Computed values

compound; space group; case; lab value; theory; remark; result
W adatom on a free-standing h-BN monolayer with a 21.8° 5-7 grain boundary with B-B bonds; -; at the site where it settles coming from above; -; r2SCAN+rVV10; -; "Q_B(W) 0.25 e; W magnetic moment (Hirshfeld) 5.12 μB; net spin moment 6 μB; minimum W–B distance 2.46 Å"
W monovacancy in a freestanding 2H-phase WS₂ monolayer; -; -; -; HSE06; a charge is only barely stable; "maximum stable defect charge q_max 0.00 e; lower limit of the stable charge-state range -2 e"
clean anatase TiO₂(101); -; "Mo atom (in Cl3MoO; bonded to O and 3 Cl, and to O of the surface) of reacted MoOCl4 (split into Cl3MoO (on O and Ti) and Cl (on Ti)), adsorbed at a surface density of 0.86 × 10¹⁴ per cm²"; -; r2SCAN+rVV10; other products may be lower; "d(Mo–O) 1.70 Å; minimum bond distance r_min(Mo–Cl) 2.25 Å; maximum bond distance r_max(Mo–Cl) 2.50 Å; length of the Mo-O bond to the substrate 1.78 Å; z coordinate relative to the highest non-hydrogen atom of the slab without adsorbate 1.8 Å"
Al segregated at the Σ9 (221)[11̄0] symmetric tilt grain boundary in fcc Cu; -; one segregated atom for every 0.77 nm² of boundary; -; RPBE; only its sign in r2SCAN was checked against measurements; Rice-Wang strengthening energy per solute atom (positive = strengthening, negative = embrittling), solute in its most stable site on either fracture surface -0.02 eV
reaction SiF(NH₂)₂(g) → SiF(NH₂)(g) + NH₂(g); -; -; -; ωB97M-V//ωB97X-D3(BJ); not checked against measurements; bond cleavage energy at 0 K 2.34 eV
extra Cs atom in OSG (SiCOH) in which one quarter of the bridges are CH₂; -; net charge +1, Fermi energy at midgap, cell average over ground-state sites; -; r2SCAN+rVV10 on r2SCAN geometries; "not checked against measurements; the glass is a bond-switching model"; "solution energy relative to bulk Cs -2.10 eV; solution energy relative to a free Cs atom -2.87 eV"
an isolated pair of neutral In and Pt atoms; -; lowest electronic state found, relative to the separate atoms; -; scalar-relativistic r2SCAN; "not checked against measurements; lacks spin-orbit coupling, which matters here"; "V(r = 1.8 Å) 5.050 eV; V(r = 2 Å) -0.711 eV; V(r = 2.2 Å) -2.813 eV"
surface reaction Ta(CH₃C(CH₂)CH₃)I4(ads) → TaI₄(ads) + CH₃C(CH₂)CH₃(ads) on Al-terminated Al₃Ta(110); -; -; -; RPBE//rev-vdW-DF2; close to its periodic image, so may depend on the cell's size; forward barrier E_a,fwd, referenced to the adsorbed reactant 0.27 eV
gaseous Ti(NMe2); -; name: (dimethylamido)titanium; -; binary-encounter-Bethe (BEB) theory on Hartree-Fock orbitals with an ωB97M-V threshold; "not checked against measurements; Hartree-Fock's electronic state may differ from DFT's; a ground state's spin is unsure"; "total electron impact ionisation cross-section at 8 eV 0.879 Å²; total electron impact ionisation cross-section at 10 eV 1.80 Å²; total electron impact ionisation cross-section at 12 eV 2.75 Å²; total electron impact ionisation cross-section at 15 eV 4.19 Å²; total electron impact ionisation cross-section at 20 eV 6.71 Å²; total electron impact ionisation cross-section at 30 eV 9.98 Å²"
wurtzite GaN with 2.08% Li and 4.17% Si on the cation sublattice; -; stress-free, Ga₄₅Si₂LiN₄₈ SQS supercell, one configuration; -; r2SCAN+rVV10; not checked against measurements; piezoelectric coupling coefficient k_t^2 1.7 %
Si(100)-(2×1), with one H on each dimer atom; -; (cyclopentadienyl)trimethoxohafnium adsorbed, 1.18 nm² cell; -; r2SCAN+rVV10; -; "adsorption-induced change in cell dipole moment, positive with the positive end outward 0.11 e Å; vibrational zero-point term in the adsorption energy 0.02 eV; adsorption entropy ΔS_ads at 250 °C and 1 bar, harmonic approximation -219 J/(mol K)"
t-Hf₀.₅Zr₀.₅O₂ (space group P42/nmc) co-doped with 3.12% Y and 3.12% Gd on cation sites plus 1.56% compensating V_O per O site; -; stress-free, Hf₁₅Zr₁₅YGdO₆₃ SQS supercell, one configuration; -; HSE06; not checked against measurements; one third of the trace of the optical dielectric tensor 4.55
loss of one H atom from adsorbed CHNH₂ to the Al/Rh-terminated RhAl(110) surface, leaving CNH₂* and H*; -; -; -; harmonic transition-state theory on r2SCAN+rVV10//rev-vdW-DF2; the same calculation in rev-vdW-DF2 missed its lab check on barriers; "log10 of the forward rate coefficient in s⁻¹ at 200 °C 7.5; log10 of the forward rate coefficient in s⁻¹ at 300 °C 8.5; log10 of the forward rate coefficient in s⁻¹ at 400 °C 9.1; lg(k_rev/s⁻¹) at 300 °C, site-normalised, unit coverages 4.8"
O-vacancy defect in low-density a-InGaZnO₄ (4.75 g cm⁻³); -; sample #2, 168 atoms; -; HISS + transition-state theory with r2SCAN prefactors; "a learned potential made the glass; not checked against measurements"; "Arrhenius E_a of defect diffusivity D, charge +2, 100–400 °C 2.09 eV; lg(D_0 / cm² s⁻¹), charge state +2, Arrhenius fit over 100–400 °C 0.0"
gas-phase dissociative ionization e⁻ + BCl2(OEt) → BCl(OEt)⁺ + Cl + 2 e⁻; -; -; -; r2SCAN-D4//ωB97X-D3(BJ); not checked against measurements; minimum energy thermochemically required for the reaction at 0 K 11.57 eV
amorphous In-Ga-Zn oxide (In:Ga:Zn = 2:2:1); -; Ga atom (bonded to 4 O at 1.81 to 1.88 Å), defect-free, quenched sample 3; -; r²SCAN; "such values missed their lab check; a learned potential made the glass"; "⁷¹Ga quadrupolar coupling constant C_Q -21.5 MHz; electric field gradient asymmetry parameter 0.27"
Co(112̄4) surface; P6₃/mmc; vicinal to (0001), no surface reconstruction; Co (phase not stated): work function = 5 eV (typical literature value); RPBE on rescaled PBEsol geometries; not checked against measurements; work function 4.11 eV
gas-phase ligand-exchange intermediate (reactants HfF₄ + Al(C₂H₅)₃, products Hf(C₂H₅)F₃ + Al(C₂H₅)₂F); -; singlet state, after bond formation but before bond cleavage; -; r2SCAN-D4//ωB97X-D3(BJ); not checked against measurements; H − H(separated reactants) at 298 K -107.7 kJ mol⁻¹
SiHF₂⁻ formation by electron attachment to gas-phase SiHF₂Cl with loss of a neutral chlorine atom; -; -; -; CCSD(T)//ωB97X-D3(BJ); not checked against measurements; minimum energy thermochemically required for the reaction at 0 K 3.31 eV
a shorted capacitor of monoclinic (P21/c) ZrO2 (001) between Mo(110) electrodes; -; 8 cation planes thick, clamped to the polar phase's lattice, twofold axis a along the polar phase's long axis, bcc Mo strained to fit the film, abrupt single-domain model; -; r2SCAN+rVV10; not checked against measurements; "energy measured from that of the same MIM capacitor with a polar film -7 meV per formula unit; part of the energy relative to the polar capacitor that comes from the two interfaces and the field 0.22 J/m²"
a-HfO₂ with 6.7 F/nm²; -; reaction Hf(OCH3)* + F* + CH3OH(g) → Hf(OCH3)2* + HF(g) at a top Hf atom (originally bonded to 5 F and 1 O), periodic surface cell, 1.19 nm² in area; -; rev-vdW-DF2//r2SCAN+rVV10; "not checked against measurements; one patch of a glass that a learned potential made; the surface is metastable, as it has a lower form"; reaction energy of the ligand's uptake 0.04 eV
an isolated pair of neutral Co and Cd atoms; -; lowest electronic state found, spin-unrestricted; -; scalar-relativistic r2SCAN; -; "S² expectation value at an internuclear distance of 1.3 Å 0.77; S² expectation value at an internuclear distance of 1.4 Å 0.76; S² expectation value at an internuclear distance of 1.5 Å 1.45; S² expectation value at an internuclear distance of 1.6 Å 1.53; S² expectation value at an internuclear distance of 1.8 Å 3.79; S² expectation value at an internuclear distance of 2 Å 3.79"
breakdown of CH₂CH already adsorbed on tungsten (110) into CH₂* and CH*; -; -; -; harmonic transition-state theory on optB88-vdW//rev-vdW-DF2; the same calculation in rev-vdW-DF2 missed its lab check on barriers; "log10 of the forward rate coefficient in s⁻¹ at 200 °C 4.8; log10 of the forward rate coefficient in s⁻¹ at 300 °C 6.3; log10 of the forward rate coefficient in s⁻¹ at 400 °C 7.4; lg(k_rev/s⁻¹) at 300 °C, site-normalised, unit coverages -0.2"
Ti(CH2)(CH3)Cp2 adsorbed on Al-terminated Al3Ti(110); -; -; -; r2SCAN+rVV10//rev-vdW-DF2; the same calculation in rev-vdW-DF2 missed its lab check; reaction energy of formation from solid titanium, gaseous CH₄ and gaseous H₂ 12.00 eV